| Formula | Case | Functional | Remark | E(+2/0) − EV in terms of the 4H-SiC valence band edge [eV] |
|---|---|---|---|---|
| Si vacancy with N in place of C beside it near the interface of nitrided SiO2 on the polar faces of 4H-SiC | 3.2 Å into 4H-SiC from interface 1, Si face (0001) of 4H-SiC against nitrided SiO₂ | TASK | one site in one model; the defect moves or rebonds away from this site; its rebonding leaves an atom further out short of a bond; a broken-symmetry spin state; the same calculation in HSE06 missed its lab check | 0.06 |